First-principles data

1. Mg₂CrN₃ (space group Cmc2₁): DFT-r2SCAN effective density of valence states at 300 K 2.3e+20 per cm³, distance to the next valence band of its spin 0.05 eV, distance to the valence top of the other spin 1.29 eV
2. Na2AgCrBr6 (space group R3): r2SCAN+U+rVV10 effective density of valence states at 300 K 1.5e+20 per cm³, distance to the next valence band of its spin 0.11 eV, distance to the valence top of the other spin 0.06 eV
3. Fr₂AmF₈ (space group I4/mmm): DFT-r2SCAN effective density of valence states at 300 K 5.5e+20 per cm³, distance to the next valence band of its spin 0.00 eV, distance to the valence top of the other spin 0.11 eV
4. CsLiPuS3 (space group P21/m): r2SCAN+rVV10 effective density of valence states at 300 K 1.1e+20 per cm³, distance to the next valence band of its spin 0.01 eV, distance to the valence top of the other spin 0.56 eV
5. BaMnMoO₆ (space group P312): r2SCAN+U effective density of valence states at 300 K 1.2e+20 per cm³, distance to the next valence band of its spin 0.29 eV, distance to the valence top of the other spin 0.17 eV
6. K₃Mg₂CoF₉ (space group P3̄m1): r2SCAN+U effective density of valence states at 300 K 2e+21 per cm³, distance to the next valence band of its spin 0.00 eV, distance to the valence top of the other spin 0.96 eV
7. KAg₂CrCl₆ (space group R3): r2SCAN+U+rVV10 effective density of valence states at 300 K 4.6e+20 per cm³, distance to the next valence band of its spin 0.00 eV, distance to the valence top of the other spin 0.03 eV
8. Li₂Ti₂(PO₄)₃ (space group Pbcn): r2SCAN+U effective density of valence states at 300 K 4.5e+20 per cm³, distance to the next valence band of its spin 0.00 eV, distance to the valence top of the other spin 2.73 eV
9. Ag2MnAuCl8 (space group P-1): r2SCAN+U effective density of valence states at 300 K 1.4e+20 per cm³, distance to the next valence band of its spin 0.02 eV, distance to the valence top of the other spin 0.10 eV
10. Cs₃Np₃ZrSe₈ (space group R3̄m): r2SCAN+rVV10 effective density of valence states at 300 K 5.6e+19 per cm³, distance to the next valence band of its spin 0.00 eV, distance to the valence top of the other spin 1.57 eV
11. Nb₈O₃(PO₄)(P₂O₇)₇ (space group P1): DFT-r2SCAN effective density of valence states at 300 K 2.2e+20 per cm³, distance to the next valence band of its spin 0.10 eV, distance to the valence top of the other spin 2.39 eV
12. Tl₂PuBr₂Cl₄ (space group C2/m): r2SCAN+rVV10 effective density of valence states at 300 K 2.7e+20 per cm³, distance to the next valence band of its spin 0.00 eV, distance to the valence top of the other spin 0.37 eV
13. Sr₆Ni₅O₁₅ (space group R32): r2SCAN+U effective density of valence states at 300 K 1.4e+21 per cm³, distance to the next valence band of its spin 0.00 eV, distance to the valence top of the other spin 0.10 eV
14. Tl₂UPu₂S₆ (space group C2/m): r2SCAN+rVV10 effective density of valence states at 300 K 8.9e+19 per cm³, distance to the next valence band of its spin 0.35 eV, distance to the valence top of the other spin 1.47 eV
15. Y6ReO12 (space group R-3): DFT-r2SCAN effective density of valence states at 300 K 1.2e+21 per cm³, distance to the next valence band of its spin 1.83 eV, distance to the valence top of the other spin 1.89 eV
16. Na3FeO3 (space group Cc): r2SCAN+U effective density of valence states at 300 K 1.1e+21 per cm³, distance to the next valence band of its spin 0.00 eV, distance to the valence top of the other spin 0.12 eV
17. CsMn(HSO₄)(SO₄)·2H₂O (space group P1): r2SCAN+U effective density of valence states at 300 K 5.6e+20 per cm³, distance to the next valence band of its spin 0.15 eV, distance to the valence top of the other spin 1.24 eV
18. Sr₃CePu₂N₆ (space group C2/m): DFT-r2SCAN effective density of valence states at 300 K 5.2e+19 per cm³, distance to the next valence band of its spin 0.08 eV, distance to the valence top of the other spin 0.92 eV
19. LaH₂I (space group P3̄m1): r2SCAN+rVV10 effective density of valence states at 300 K 7.7e+19 per cm³, distance to the next valence band 0.42 eV
20. La₄FeOS₆ (space group P6₃mc): DFT-r2SCAN effective density of valence states at 300 K 8.2e+20 per cm³, distance to the next valence band of its spin 0.00 eV, distance to the valence top of the other spin 0.55 eV
21. CsKUS3 (space group C2/c): r2SCAN+rVV10 effective density of valence states at 300 K 4.9e+20 per cm³, distance to the next valence band of its spin 0.00 eV, distance to the valence top of the other spin 1.16 eV
22. Co₂Mn₃Cr(PO₄)₆ (space group P1): r2SCAN+U effective density of valence states at 300 K 1.2e+20 per cm³, distance to the next valence band of its spin 0.82 eV, distance to the valence top of the other spin 0.26 eV
23. CeY₂NpO₈ (space group Pmmm): DFT-r2SCAN effective density of valence states at 300 K 4.2e+20 per cm³, distance to the next valence band of its spin 0.90 eV, distance to the valence top of the other spin 0.68 eV
24. Rb₂SrUS₄ (space group P2/m): r2SCAN+rVV10 effective density of valence states at 300 K 1.3e+20 per cm³, distance to the next valence band of its spin 0.31 eV, distance to the valence top of the other spin 1.45 eV